First-principles data

Within transition-state theory on rev-vdW-DF2//r²SCAN+rVV10, the reaction O-H* + BCl3 → O-BCl2* + HCl (first ligand exchange) on chlorinated α-Al2O3(0001) carrying 5.1 terminal Cl and 5.1 μ-OH groups per nm² (simulation cell of area 1.37 nm²) (remark: r2SCAN+rVV10 missed its lab check on barriers) is found to have a log10 of the rate of crossing the barrier in s⁻¹ (from the gas at 1 Torr, per free site, 100 °C) of -17.7, a log10 of the rate of crossing the barrier in s⁻¹ (from the gas at 1 Torr, per free site, 200 °C) of -13.3, a log10 of the rate of crossing the barrier in s⁻¹ (from the gas at 1 Torr, per free site, 300 °C) of -10.4, a log10 of the rate of crossing the barrier in s⁻¹ (from the gas at 1 Torr, per free site, 400 °C) of -8.3, a log10 of the rate constant of crossing the barrier in s⁻¹ (from the adsorbed state, 100 °C) of -9.3 and a log10 of the rate constant of crossing the barrier in s⁻¹ (from the adsorbed state, 200 °C) of -4.5.

Within harmonic transition-state theory on optB88-vdW//rev-vdW-DF2, the reaction Al(CH3)2Cl2* → Al(CH3)2Cl* + Cl* on Al/Ru-terminated RuAl(110) (remark: the same calculation in rev-vdW-DF2 missed its lab check on barriers; no saddle was found on the path; further bonds break past the saddle) is found to have a log10 of the backward rate constant in s⁻¹ (300 °C, per site at unit coverages) of 10.3.

Within CCSD(T)//ωB97X-D3(BJ), the gas-phase abstraction pathway from Ti(CH3)Cl3 + OH to Ti(CH2)Cl3 + H2O (remark: the same calculation in ωB97M-V missed its lab check on transition metals' reaction enthalpies) is found to have a reaction enthalpy at 298 K of -79.5 kJ/mol.

The reaction Co* + THF(g) → Co(THF)* at the added Co atom (originally bonded to 4 Cl) on CoCl2(10-14) with one added CoCl2 unit (1.49 nm² cell) was studied in r²SCAN+rVV10 (remark: not checked against measurements), where its reaction energy of the ligand's uptake equals -1.40 eV.

Within HSE06 on r²SCAN geometries, an O atom (bonded to 2 Ga at 1.77 to 1.78 Å) in amorphous InGaO_x (In/Ga = 1/2) (sample 8, generated by quenching, no defect introduced) (remark: such values missed their lab check; a learned potential made the glass; the sign means little, as η is near 1) is found to have a quadrupole coupling C_Q of ¹⁷O of -5.23 MHz.

Within RPBE at r²SCAN's lattice, the P–P complex (P_In–P_In) in indium(III) phosphide (charge -2, C1 symmetry, local vibrational mode: the 3rd highest of 10 found about its light atoms, mainly a stretch of P-P) (remark: further local modes may be missing) is found to have a harmonic wavenumber (64-site cell, one k-point) of 416 cm-1.

CF2 adsorbed on hydroxylated monoclinic ZrO2(001) with 7.5 × 10¹⁴ bridging OH per cm² (molecular adsorption, coverage 0.93 nm⁻²) was studied in HSE06-D3//r²SCAN+rVV10 (remark: not checked against measurements; at best metastable, as a reacted form is lower in r2SCAN+rVV10), where its adsorption energy (negative if bound) equals -1.52 eV.

An O atom (neighbours Ga at 1.77 Å (which has 3 O), Zn at 1.98 Å (4 O), In at 2.10 Å (5 O); 3.03 Å from the defect) at an O vacancy (charge 0; the missing O was bonded to 1 In and 2 Ga; nearest metals Ga at 1.6 Å, In at 1.9 Å, Ga at 2.4 Å, Zn at 2.8 Å and In at 3.6 Å) in amorphous mixed oxide of indium, gallium and zinc in the atomic proportions 1:2:1 was studied in HSE06 ΔSCF on r²SCAN geometries (remark: not checked against measurements; a learned potential made the glass), where its core-level O 1s binding-energy shift (relative to its element's mean in the defect-free film) equals 0.10 eV.

Within RPBE, a single N adatom on Re(0001) (remark: not checked against measurements) is found to have an adsorption energy from the free atom (negative if bound) of -6.247 eV.

An O vacancy with added N (charge +4; spin moment 1 μB; at the interface; nearest its centre are N at 0.0 Å, O at 1.3 Å and O at 1.4 Å) in a stack of amorphous InGa3Zn2O8 capped with amorphous HfO2 was studied in PBEsol on HSE06 geometries (remark: atoms' shifts narrowly missed their lab check; one small model of the interface; includes a wider rearrangement of the stack; atoms move off their sites), where its initial-state O 1s binding-energy shift caused by the defect (one atom 2.7 Å from the defect's centre, the lower in value of 2 sorts there) equals 0.45 eV, its initial-state O 1s binding-energy shift caused by the defect (one atom 2.7 Å from the defect's centre, the higher in value of 2 sorts there) equals 0.51 eV, its initial-state Zn 2p binding-energy shift caused by the defect (one atom 2.8 Å from the defect's centre, the lower in value of 2 sorts there) equals 0.21 eV, its initial-state Zn 2p binding-energy shift caused by the defect (one atom 2.8 Å from the defect's centre, the higher in value of 2 sorts there) equals 0.50 eV, its initial-state In 3d binding-energy shift caused by the defect (one atom 2.9 Å from the defect's centre) equals 0.64 eV and its initial-state O 1s binding-energy shift caused by the defect (one atom 3.0 Å from the defect's centre, the lower in value of 2 sorts there) equals 0.09 eV.

gaseous Ge(O)H (name: hydridooxogermanium) was studied in G0W0@ωB97X-D3(BJ)//ωB97X-D3(BJ) (remark: not checked against measurements), where its binding energy of occupied level 7 (counted from the highest, with levels of like energy grouped) equals 16.6 eV, its binding energy of occupied level 8 (counted from the highest, with levels of like energy grouped) equals 17.4 eV, its binding energy of occupied level 9 (counted from the highest, with levels of like energy grouped) equals 27.8 eV and its binding energy of occupied level 10 (counted from the highest, with levels of like energy grouped) equals 28.8 eV.

Interstitial Ti in InAl3As4 [P-43m] (an ordered alloy) was studied in DD-RSH-CAM (remark: a lower state may be missing; this method missed its lab check), where its highest stable charge equals 2 e and its lowest stable charge equals 0.00 e.